DFT results

Compound  Case  Functional  Remark  Result
Al(N,N'-dimethylacetamidinate)I2 fragment on Al/Co-terminated CoAl(110)  Me-amd: N,N'-dimethylacetamidinate  detailed balance with unit sticking on RPBE//rev-vdW-DF2  the same calculation in rev-vdW-DF2 missed its lab check on binding energies; an adsorbate has partly split  log10 of the desorption rate constant in s⁻¹ (200 °C) 0.4
adsorbed AlClF$_{2}$ on Al-terminated Ni$_{2}$Al$_{3}$(10-11)  -  detailed balance with unit sticking on optB88-vdW//rev-vdW-DF2  the same calculation in rev-vdW-DF2 missed its lab check on binding energies  log10 of the desorption rate constant in s⁻¹ (200 °C) -10.8; log10 of the desorption rate constant in s⁻¹ (300 °C) -5.9; log10 of the desorption rate constant in s⁻¹ (400 °C) -2.6
Al(acac)I2 adsorbed on Al/Cu-terminated θ-CuAl2(101)  acac: acetylacetonate  detailed balance with unit sticking on r2SCAN+rVV10//rev-vdW-DF2  the same calculation in rev-vdW-DF2 missed its lab check on binding energies; some starts fell apart, so it may be short-lived  log10 of the desorption rate constant in s⁻¹ (200 °C) 6.8; log10 of the desorption rate constant in s⁻¹ (300 °C) 9.1; log10 of the desorption rate constant in s⁻¹ (400 °C) 10.6
ZnF$_{2}$_ads on platinum (111)  -  detailed balance with unit sticking on RPBE//rev-vdW-DF2  the same calculation in rev-vdW-DF2 missed its lab check on binding energies  log10 of the desorption rate constant in s⁻¹ (200 °C) 10.8; log10 of the desorption rate constant in s⁻¹ (300 °C) 11.4; log10 of the desorption rate constant in s⁻¹ (400 °C) 11.8